[optB88-vdW//r²SCAN+rVV10] bare copper(111), reaction HfCp(NMe2)3 → C11H22HfN3* + H* (by C-H scission; HfCp(NMe2)3 = (cyclopentadienyl)tris(dimethylamido)hafnium) at a full inhibitor layer of 3-hexyne (bound by hexyne → C6H9* + ½ H2; 2.7 per nm²), in-plane cell area 1.48 nm² (remark: not checked against measurements; a product has no bond to the surface, and might desorb; the inhibitors move aside, over an unknown barrier): reaction energy before product desorption, relative to the separated reactants = 0.51 eV
[rev-vdW-DF2] Ir(CH₂CHCH₂)₃ + O → Ir(CH₂CHCH₂)₂ + CH₂CH(CH₂)O reaction with all species adsorbed on Ir(111) (remark: this method puts whole depositions too far uphill): reaction energy E_rxn, non-interacting separate adsorbates = -2.77 eV
[r²SCAN] amorphous InGaZnO4, Ga atom (bonded to 4 O; 2.67 Å from the defect) at interstitial H (charge -1; as a hydroxyl; nearest metals Ga at 2.7 Å, In at 2.8 Å, In at 2.8 Å, Zn at 2.9 Å and In at 2.9 Å) (remark: such values missed their lab check; a learned potential made the glass; it may ionize in a larger cell; metals trap two of the electrons, and in HSE06 such forms are almost never as stable as charge +1): C_Q(⁷¹Ga) = 18.5 MHz, electric-field-gradient (EFG) asymmetry η = 0.69
[RPBE//rev-vdW-DF2] surface reaction cyclo[CH₂CH₂CH₂CH₂CH₂](ads) → cyclo[CH₂CH₂CH₂CH₂CH](ads) + H(ads) on MnP-type RhSi(011) (Si termination, b < a < c setting) (remark: the reactant is unbound in this method, so this means little): forward barrier Ea,fwd, referenced to the adsorbed reactant = 1.22 eV
[ωB97M-V/SMD//B3LYP-D4] the first intermediate in the aqueous cleavage of the Ti-O bond of Ti(OH)2F-OTi(OH)3 (a cluster model of TiO2) by HCl, 3 further explicit waters, etchant at 1 mol/L, its parts already together, a path on which the metal first binds the new group; at this point: with the bond whole and a new group other than water on the metal: Ti(central)–O(leaving) Wiberg index = 1.05, intrinsic atomic orbital partial charge on the central titanium atom = 1.46 e, charge of the departing O atom in the intrinsic atomic orbital basis = -0.73 e, Wiberg index of the Ti–Cl bond just formed = 0.65
[r²SCAN+rVV10] planar-constrained hexagonal h-GaN with 16.7% of the cations replaced by Zn and 8.33% by Ta, zero pressure, one Ga₃₆Zn₈Ta₄N₄₈ SQS: mean atomic charge of Ga from Bader analysis = 1.70 e, mean atomic charge of Zn from Bader analysis = 1.15 e, mean atomic charge of Ta from Bader analysis = 2.55 e, mean atomic charge of N from Bader analysis = -1.68 e
[r²SCAN] aluminum arsenide (AlAs): Al–As distance to the 4 nearest As neighbors = 2.46 Å, stretching force constant between aluminum and each of its 4 nearest arsenic atoms = 5.8 eV/Å²
[r²SCAN+rVV10//rev-vdW-DF2] the reaction TiCpCl3(g) + Si2Cl6(g) + 7 H2(g) → TiSi2(s) + 5/2 C2H4(g) + 9 HCl(g) (remark: this method missed its lab check, putting depositions too far uphill): ΔEel for the reaction = 7.85 eV, Gibbs free energy of reaction at 200 °C and 1 bar partial pressure of each gas = 5.95 eV, Gibbs free energy of reaction at 300 °C and 1 bar partial pressure of each gas = 5.50 eV, Gibbs free energy of reaction at 400 °C and 1 bar partial pressure of each gas = 5.06 eV
[rev-vdW-DF2//r²SCAN+rVV10] bare tungsten(110), reaction SiH2I2 → SiH2I* + I* at a full inhibitor layer of aniline (bound by aniline → C6H6N* + ½ H2; 2.0 per nm²), less one molecule per cell,, in-plane cell area 1.48 nm² (remark: not checked against measurements; other bonds change too): reaction energy before product desorption, relative to the separated reactants = -4.84 eV
[transition-state theory on r²SCAN+rVV10] low-cristobalite SiO₂(101) carrying 4.9 single (non-geminal) silanols per nm², reaction O-H* + SiMe3(NMe2) → O-SiMe3* + HNMe2 (SiMe3(NMe2) = (dimethylamino)trimethylsilane), 1.63 nm² supercell, gas pressure 10 Pa (remark: this method missed its lab check on sticking probabilities): Arrhenius activation energy Ea with the adsorbed state as initial state, T = 250 °C = 0.66 eV, log10 of the frequency factor for reaction of the adsorbed molecule in s⁻¹ at 250 °C = 11.4, lg(k/s⁻¹) for the reaction starting from the adsorbed state, 250 °C = 5.0, log10 of the reverse rate constant in s⁻¹ at 250 °C = 3.1, log10 of the reactive sticking coefficient at 250 °C = -4.0
[harmonic transition-state theory on r²SCAN+rVV10//rev-vdW-DF2] Ta(CH₃O)₅* + H* -> Ta(CH₃O)₄* + CH₃OH* step on the Al-terminated Al₃Ta(110) slab (remark: the same calculation in rev-vdW-DF2 missed its lab check on barriers): log10 of the site-normalized forward rate constant in s⁻¹ at unit coverages, 200 °C = -5.6, log10 of the site-normalized forward rate constant in s⁻¹ at unit coverages, 300 °C = -2.3, log10 of the site-normalized forward rate constant in s⁻¹ at unit coverages, 400 °C = 0.0, log10 of the site-normalized backward rate constant in s⁻¹ at unit coverages, 300 °C = 5.2
[r²SCAN] silicon (Si), C at an interstitial site adjacent to O at an interstitial site, charge 0, Cs symmetry, local vibrational mode: the 4th highest of 5, mostly of atoms other than the defect's C and O: greater of the fractional contributions to the mode kinetic energy from the 2 Si neighbours 1.78 Å away from the C of the defect = 0.49, kinetic energy distribution (KED) fraction for one silicon atom 1.76 Å from the defect's carbon = 0.20, proportion of the vibrational mode's kinetic energy localised on the oxygen of the defect = 0.09, lesser of the fractional contributions to the mode kinetic energy from the 2 Si neighbours 1.78 Å away from the C of the defect = 0.07, kinetic energy distribution (KED) fraction for one silicon atom 1.75 Å from the defect's oxygen = 0.03